Au₂InPd in I4/mmm, tetragonal
functional: rMS-RPBEl
density of states within about 0.2 eV of the Fermi level: 0.352 states/eV per atom
mean Fermi velocity: 9.806 10⁵ m/s

Sb3GaN2As2 in Amm2, on the lattice of In3GaN2As2
functional: DFT (r2SCAN)
density of states within about 0.2 eV of the Fermi level: 0.398 states/eV per atom

C₄Hf₂NbV in Cmmm, orthorhombic
functional: r2SCAN+SOC
density of states within about 0.2 eV of the Fermi level: 0.392 states/eV per atom

Ni3Si in Pm-3m, -1% uniaxial strain along [110]
functional: AM05
density of states within about 0.2 eV of the Fermi level: 0.553 states/eV per atom
mean Fermi velocity: 1.507 10⁵ m/s

Ba2Ge3Si in P-6m2
functional: r2SCAN+SOC
density of states within about 0.2 eV of the Fermi level: 0.493 states/eV per atom

Ag₂AlCa₃ in Cmmm, orthorhombic
functional: hybrid DFT (HSE06)
density of states within about 0.2 eV of the Fermi level: 0.447 states/eV per atom

C₂Si₃ in Cm, monoclinic, -1.6% biaxial strain in the (001) plane
functional: DFT (r2SCAN)
density of states within about 0.2 eV of the Fermi level: 0.129 states/eV per atom
energy relative to the unstrained cell: 5.684 meV/atom
mean in-plane stress, positive in tension: -4.865 GPa

Ti2Pt2Ag2InAl in P-4m2
functional: DFT (r2SCAN)
density of states within about 0.2 eV of the Fermi level: 0.448 states/eV per atom